Simulation summary

formula & space group & case & functional & remark & result \\
\hline
W3TaS4Se4 & P3m1 & (0001) plane strained biaxially by +1.6% & PBE+D3(BJ) & - & average volume per atom 19.5 A^3/atom \\
RbCdGeAs2 & P-1 & under uniaxial strain of -3.6% in the [100] direction & LDA & - & hole effective mass (harmonic mean over directions) 0.779 m_0 \\
Ru-Fe-Pt compound RuFe2Pt & P4/mmm & - & optB88-vdW & doubtful: it includes the strain energy of another functional's geometry & formation energy per atom -0.01 eV atom⁻¹ \\
Nb4CN3 & Cmmm & - & PBE & - & formation energy per atom -0.91 eV atom⁻¹ \\
MnZnTe2 (manganese zinc telluride) & P-6m2 & - & PBE & - & formation energy per atom -0.08 eV atom⁻¹ \\
Mg8S7Se & P3m1 & - & LDA & - & average electron effective mass 0.24 m_0 \\
Li-Au-Sn compound Li2AuSn & F-43m & (111) plane strained biaxially by -1.2% & rev-vdW-DF2 & - & electronic density of states near the Fermi level (within about 0.2 eV) 0.253 states/eV per atom; average electron speed at the Fermi level 10.55 10⁵ m/s; total energy per atom referenced to zero strain 2.203 meV atom⁻¹; average in-plane stress (σ_xx + σ_yy)/2 (tensile > 0) -1.631 GPa \\
HfSiC2 & P3m1 & - & GW (G0W0 from PBE) & - & calculated min. direct gap 1.653 eV \\
RbAgCl2 (rubidium silver chloride) & P-3m1 & - & PBE+D3(BJ) & doubtful & hole effective mass (harmonic mean over directions) 1.565 m_0 \\
GeSi7 & P-4m2 & -3% biaxial strain in the (001) plane & Tersoff (force field) & without LO-TO splitting & highest-frequency Γ mode without LO–TO splitting 551 cm-1 \\
Ba-La-Cd compound BaLaCd10 & Pmmm & - & PET-MAD-S 1.6 (machine-learned potential) & - & average volume per atom 25.6 A^3/atom \\
cubic RbBiO3 & - & using the CsBiO3 cell parameters & PBEsol & - & electronic density of states near the Fermi level (within about 0.2 eV) 0.515 states/eV per atom \\